crystal	space group	case	theory	remark	result
beta-Si3N4	P63/m	interstitial Si, charge -3, C3h symmetry, atom: the defect's Si, with 3 Si and 3 N as neighbours	RPBE at r2SCAN's lattice	-	highest single-atom vibrational wavenumber with all other atoms frozen 440 cm⁻¹
4H-SiC	-	Cl–C defect pair (Cl$_{C}$–C$_{Si}$), 4H polytype, charge +3, Cs symmetry, atom: the defect's C, with 3 C as neighbours	r2SCAN meta-GGA	-	highest single-atom vibrational wavenumber with all other atoms frozen 827 cm⁻¹; single-atom vibrational frequency along the axis of intermediate stiffness with all other atoms frozen 811 cm⁻¹; Einstein wavenumber along the softest principal axis (all other atoms fixed) 698 cm⁻¹
alpha-quartz SiO2	P3221	Sn on Si's site next to interstitial O, charge -2, C1 symmetry, atom: the defect's O, with 2 Si and 1 Sn as neighbours	r2SCAN meta-GGA	-	highest single-atom vibrational wavenumber with all other atoms frozen 690 cm⁻¹; single-atom vibrational frequency along the axis of intermediate stiffness with all other atoms frozen 588 cm⁻¹; Einstein wavenumber along the softest principal axis (all other atoms fixed) 323 cm⁻¹
diamond-cubic Ge	Fd$\bar{3}$m, #227	S at a substitutional site, at the measured lattice, charge +2, Td symmetry, atom: the defect's S, with 4 Ge as neighbours	HSE06 hybrid DFT	-	highest local vibrational mode (LVM) frequency with only this atom allowed to move (64-site supercell, single-k-point sampling) 228 cm⁻¹
diamond cubic Si	-	O–Te defect pair (O$_{i}$–Te$_{Si}$), charge 0, Cs symmetry, atom: the defect's O, with 2 Si as neighbours	r2SCAN meta-GGA	a nearby empty level may soften the modes too much	highest single-atom vibrational wavenumber with all other atoms frozen 1011 cm⁻¹; single-atom vibrational frequency along the axis of intermediate stiffness with all other atoms frozen 230 cm⁻¹; Einstein wavenumber along the softest principal axis (all other atoms fixed) 147 cm⁻¹
monoclinic ZrO$_{2}$	-	H–Al defect pair (H$_{i}$–Al$_{Zr}$), charge -2, C1 symmetry, atom: the defect's H, with 3 Zr and 4 O as neighbours	r2SCAN meta-GGA	-	highest single-atom vibrational wavenumber with all other atoms frozen 1470 cm⁻¹; single-atom vibrational frequency along the axis of intermediate stiffness with all other atoms frozen 1320 cm⁻¹; Einstein wavenumber along the softest principal axis (all other atoms fixed) 881 cm⁻¹
baddeleyite-type HfO$_{2}$	-	C–C defect pair (C$_{O}$–C$_{O}$), charge +2, at a 3-fold site of O, C1 symmetry, atom: the other of the defect's two C, with 1 C and 3 Hf as neighbours	r2SCAN meta-GGA	-	highest single-atom vibrational wavenumber with all other atoms frozen 1376 cm⁻¹; single-atom vibrational frequency along the axis of intermediate stiffness with all other atoms frozen 462 cm⁻¹; Einstein wavenumber along the softest principal axis (all other atoms fixed) 391 cm⁻¹
sphalerite ZnSe	-	H–N defect pair (H$_{i}$–N$_{Se}$), charge 0, C3v symmetry, atom: the defect's N, with 1 H and 3 Zn as neighbours	r2SCAN meta-GGA	-	highest single-atom vibrational wavenumber with all other atoms frozen 918 cm⁻¹; single-atom vibrational frequency along the axis of intermediate stiffness with all other atoms frozen 531 cm⁻¹; Einstein wavenumber along the softest principal axis (all other atoms fixed) 531 cm⁻¹
wurtzite ZnO	P6$_{3}$mc, #186	F on the O site, charge +1, C3v symmetry, atom: the defect's F, with 4 Zn as neighbours	PBEsol at r2SCAN's lattice	-	highest single-atom vibrational wavenumber with all other atoms frozen 240 cm⁻¹
bixbyite In2O3	Ia-3	interstitial F next to interstitial H, charge 0, C1 symmetry, atom: the defect's H, with 1 O as neighbours	r2SCAN meta-GGA	-	highest single-atom vibrational wavenumber with all other atoms frozen 3358 cm⁻¹; single-atom vibrational frequency along the axis of intermediate stiffness with all other atoms frozen 956 cm⁻¹; Einstein wavenumber along the softest principal axis (all other atoms fixed) 923 cm⁻¹
sapphire (Al$_{2}$O$_{3}$)	-	H–Hf defect pair (H$_{i}$–Hf$_{Al}$), charge -2, C1 symmetry, atom: the defect's H, with 1 Al and 1 Hf as neighbours	r2SCAN meta-GGA	-	highest single-atom vibrational wavenumber with all other atoms frozen 1837 cm⁻¹; single-atom vibrational frequency along the axis of intermediate stiffness with all other atoms frozen 1739 cm⁻¹; Einstein wavenumber along the softest principal axis (all other atoms fixed) 1077 cm⁻¹
wurtzite AlN	-	C–Be defect pair (C$_{N}$–Be$_{Al}$), charge 0, C3v symmetry, atom: the defect's C, with 3 Al as neighbours	RPBE at r2SCAN's lattice	-	highest single-atom vibrational wavenumber with all other atoms frozen 719 cm⁻¹